{"formula": "magnesium aluminium oxide (MgAl2O4)", "sg": "Fd-3m", "case": "spinel structure, in shear on (111) along [1-10], other stresses relaxed", "xc": "r2SCAN", "separation of the aluminum–oxygen neighbours most extended by the load when sheared to 17.5% strain [Å]": 2.015, "separation of the aluminum–oxygen neighbours most extended by the load when sheared to 21% strain [Å]": 2.038, "separation of the aluminum–oxygen neighbours most extended by the load when sheared to 24.5% strain [Å]": 2.067}